Simulation summary

According to r2SCAN+rVV10, K5Bi4 (space group C2/m, monoclinic) has a shear modulus G of 9 GPa and a Young's modulus E of 22 GPa.